Q: What does DFT (LDA) give for Ti3Te (space group Cmcm, #63)?
A: The volume is 17.6 Å³ per atom.

Task: estimate the MACE-MPA-0 (machine-learned potential) result for BaCaAgBi (space group F-43m, #216).
Answer: Hill shear modulus 9.57 GPa, aggregate Young's modulus Y (VRH) 25.38 GPa, elastic constant C11 45.61 GPa, elastic constant C12 13.74 GPa, elastic constant C44 6.71 GPa and ν_H 0.326

Task: estimate the hybrid DFT (HSE06) result for ordered Ge0.8Sn0.2S0.2Se0.8 (space group R3m, #160).
Answer: volume 23.7 Å³ per atom

Task: estimate the DFT (r2SCAN) result for Na2AcScSe4 (space group P2/m, #10).
Answer: calculated density 4.882 g/cm3, mean nearest-neighbour distance 2.892 Å, cell parameter a 7.353 Å, length of lattice vector b 4.224 Å, c-axis lattice parameter 7.362 Å and conventional-cell β 109.4 deg